ErBO₃ (C2/c), temp. 600 K
functional: r2SCAN
κ_lat (a axis): 2.8 W m⁻¹ K⁻¹
lattice thermal conductivity along the b axis: 2.8 W m⁻¹ K⁻¹
c-axis lattice thermal conductivity: 3.5 W m⁻¹ K⁻¹